An Os dopant on a Zr site (Os$_{Zr}$) in baddeleyite (zirconia) (charge 0, spin 1, about C1 symmetry, nucleus: Zr with 7 O at 2.05 to 2.26 Å, 3.19 Å from the atom with the most spin) was studied in DD-PBE0 on HSE06 geometries (remark: hardly checked against measurements for such a metal; the isotropic part is numerically unsure by about 3 MHz; the isotropic part lacks core polarization), where its ⁹¹Zr isotropic hyperfine coupling constant equals -10.6 MHz.
The complex formed by a C dopant on an O site and a Sc dopant on a Hf site (C$_{O}$–Sc$_{Hf}$) in ordered Hf$_{0.5}$Zr$_{0.5}$O$_2$ [Pc] (polar orthorhombic phase, Hf and Zr in alternate (001) planes, charge +2, spin 1/2, on the O site with 1 Hf and 2 Zr at a mean 2.11 Å, about C1 symmetry, nucleus: Zr with 6 O at 2.02 to 2.35 Å and 1 C at 2.22 Å, 2.22 Å from the atom with the most spin) was studied in r2SCAN on HSE06 geometries (remark: the isotropic part is numerically unsure by about 3 MHz; the isotropic part lacks core polarization; in a test radical the isotropic part was over 25% off the all-electron value), where its ⁹¹Zr isotropic hyperfine coupling constant equals 1.16 MHz.